Simulation summary

At the r²SCAN ΔSCF on HSE06 geometries level, an O atom (bonded to 1 H at 0.98 Å, 1 Zn at 1.95 Å and 1 Hf at 2.15 Å; bonded to the added H; 0.2 Å into the amorphous HfO2 from the interface) at an O vacancy with added H (charge +3; 1.0 Å into the amorphous HfO2 from the interface) in a stack of amorphous HfO2 on amorphous InGaZn4O7 (remark: atoms' shifts narrowly missed their lab check; one small model of the interface; includes a wider rearrangement of the stack; atoms move off their sites; the passivant doesn't stay bonded at the defect) shows an O 1s binding energy shift relative to the average inside the defect-free amorphous HfO₂ of 2.20 eV.

At the r²SCAN+rVV10 level, an As atom (bonded to 3 H, and to Ga of the surface) of intact adsorbed AsH3 on pristine GaAs(110) (surface coverage 0.74 nm⁻²) shows a shortest As–H bond length of 1.50 angstrom, an As-H bond length (max) of 1.51 angstrom, a d(As–Ga_surf) of 2.63 angstrom and a height h above the top non-H atom of the adsorbate-free slab of 1.7 angstrom.

At the r²SCAN+rVV10 level, C on S's site in galena (PbS) (Fm-3m) shows a distance between C and its nearest neighbor S in the +2 charge state of 1.67 angstrom and a C off-site displacement, q = +2 of 2.04 angstrom.

According to DFT-HSE06, Ir on Ti's site in Pb2ZrTiO6 (R3m) has a distance between Ir and its nearest neighbor O in the -5 charge state of 1.99 angstrom and an Ir off-site displacement, q = -5 of 1.25 angstrom.

At the PBEsol on HSE06 geometries level, the N_C–As_C pair in C (#227) (charge +1, spin 1/2, about Cs symmetry, nucleus: C with 4 C at 1.48 to 1.55 Å, 1.48 Å from the atom with the most spin, mean of 2 alike) shows an A_iso(¹³C) of -18.9 MHz, a b(¹³C) (where A∥ = a + 2b) of 1.27 MHz and an atomic spin population (Voronoi partitioning) of 0.007 electrons.

At the RPBE + Boltzmann transport level, MoCo2B4 (Immm) (remark: the same calculation in r2SCAN missed its lab check) shows an electrical resistivity due to phonon scattering at 373 K, current along a of 15.9 μΩ cm, a b-axis phonon-limited resistivity at 373 K of 13.7 μΩ cm, a ρc(373 K), phonon-limited of 21.6 μΩ cm and a phonon-limited electrical resistivity at 373 K, averaged over directions of 16.5 μΩ cm.

At the DFT-r2SCAN level, an O atom (bonded to 1 In, 1 Ga and 1 Zn; 3.62 Å from the defect) at an O vacancy with one H 3.1 Å away (charge -1; as H on metal; the missing O was bonded to 2 Ga and 1 Zn; the metals nearest to the vacant site are In at 1.8 Å, Zn at 2.1 Å, Ga at 2.7 Å, In at 3.0 Å and Ga at 3.1 Å) in amorphous In-Ga-Zn oxide (In:Ga:Zn = 1:1:2) (remark: not checked against measurements; a learned potential made the glass; it may ionize in a larger cell; metals trap two of the electrons, and in HSE06 such forms are almost never as stable as charge +1; without the cell's charged background, about 0.2 eV higher per unit of positive charge; with the core hole its sign may differ) shows an initial-state O 1s core-level binding energy shift relative to the O average in the defect-free film of -0.90 eV and an O 1s BE shift (initial state only, same atom, defective minus pristine) of -0.20 eV.

According to rev-vdW-DF2, an ordered monolayer of the carboxylic acid C13H10O2 (R-COOH → RCOO* + ½ H2, R = biphenyl-4-yl) on bare Au(111) surface (coverage 3.92 molecules nm⁻², 2 per surface cell) (remark: this kind of calculation missed its lab check; without the herringbone reconstruction) has a SAM thickness (uncoated surface's top atom to molecules' top atom, H atoms excluded) of 10.9 angstrom.

According to ωB97M-V/SMD//B3LYP-D4, Ti-O bond breaking by HF₂⁻(aq) in TiO₂ modeled as a Ti(OH)₃-OTi(OH)₃ cluster (explicit solvation by 2 further H2O, 1 mol dm⁻³ etchant, mechanism in which the metal first coordinates the new ligand) (remark: this method missed its lab check; the metal has fewer neighbors than in many solids, so may react far more easily than its film; the metal may hold too few waters; ωB97M-V's barriers on metals are below measured ones; forms with a further bridge, which can be much lower, were left out) has a gas-phase ΔEel part of the activation Gibbs energy at 25 °C of 27.3 kJ mol⁻¹, a continuum solvation contribution to the Gibbs energy of activation at 25 °C of 19.0 kJ mol⁻¹, a zero-point vibrational energy (ZPVE) contribution to the Gibbs energy of activation at 25 °C of -6.5 kJ mol⁻¹, a thermal enthalpy part of the Gibbs energy barrier at 25 °C of 0.2 kJ mol⁻¹ and a contribution of the entropy of activation to ΔG‡ at 25 °C (−TΔS‡) of -0.3 kJ mol⁻¹.

According to rev-vdW-DF2, PF₃-precovered Ru(0001) (2.9 PF₃ per nm²) with adsorbed (CH₃)₃CNH₂ (in-plane cell area 1.02 nm²) has a net Bader charge of the adsorbate of 0.19 e, a ΔWF on adsorption of -0.92 eV and a highest adsorbate normal-mode frequency (harmonic approximation) of 3331 cm-1.

According to DFT-r2SCAN, Al at the coincidence boundary between Ru (0001) and WC-prototype TaN (0001) terminated by N (energetically preferred site, 1.01 nm² of interface per solute atom, 16:13 surface cells matched at 13.9°, mismatch strain of 2.2% and 2.2% taken up by TaN) (remark: an idealized interface, with no sites tried inside the TaN) has a solute-to-nearest-N distance for the Al solute of 2.01 angstrom, a solute-to-nearest-Ru distance for the Al solute of 2.66 angstrom, an atoms-in-molecules (AIM) charge of the Al solute atom of 2.12 e, a Hirshfeld magnetic moment of the Al solute of 0.00 μ_B and a Voronoi volume VV of solute Al of 12.7 Å^3.

At the r²SCAN on HSE06 geometries level, the v_Mg–Ga_Mg pair in MgO (#225) (charge +1, spin 1, about C2v symmetry, nucleus: Mg with 6 O at 2.06 to 2.14 Å, 2.14 Å from the atom with the most spin, mean of 4 alike) shows a ²⁵Mg quadrupolar coupling constant CQ of 1.37 MHz and an atomic spin population (Voronoi partitioning) of -0.005 electrons.

According to r²SCAN ΔSCF on r²SCAN+rVV10 geometries, a Cl atom (bonded to Al; accepting an H bond from O; one of 3 alike) of intact adsorbed AlCl3 on hydroxyl-covered anatase TiO₂(001) with a terminal OH density of 4.7 × 10¹⁴ cm⁻² (surface coverage 0.78 nm⁻²) (remark: its lab check passed, but had no case like this; the real surface's full reconstruction is left out) has a Cl 2p3/2 BE (vs. E_vac of the adsorbate-free surface, one-point calibration to experiment) of 204.37 eV.

According to r²SCAN ΔSCF on HSE06 geometries, an O atom (bonded to 1 H at 0.99 Å, 1 Ga at 1.91 Å and 1 Zn at 1.98 Å; bonded to the added H; 1.5 Å into the amorphous InGaZnO4 from the interface) at Fe on Ga's site with added H (charge +1; spin moment 5 μB; 1.6 Å into the amorphous InGaZnO4 from the interface) in a stack of amorphous Al2O3 on amorphous InGaZnO4 (remark: atoms' shifts narrowly missed their lab check; one small model of the interface; the mean of any spin-split line) has a ΔBE (O 1s, same atom, with defect minus without) of 2.45 eV.

At the scalar-relativistic r²SCAN level, the La–Pb pair (neutral atoms, isolated) (lowest state identified, atoms colliding head-on, vs. initial relative kinetic energy) (remark: not checked against measurements) shows a r_min at 300 eV of 1.056 angstrom, a r_min at 1000 eV of 0.791 angstrom and a r_min at 3000 eV of 0.582 angstrom.

At the r²SCAN+rVV10 level, polar orthorhombic (Pca21) HfO2 with Al on 12.5% of the cation sites and compensating vacancies on 3.12% of the O sites ((001) film at -2% biaxial strain, one quasi-random Hf28Al4O62 cell, lowest unconstrained path found for polarization reversal in 32 formula units) (remark: a more distorted form of the stress-free polar phase is lower) shows a transition-state cell volume normalized per cation site of 31.93 Å^3 and a calculated bandgap energy (at the transition state) of 4.5 eV.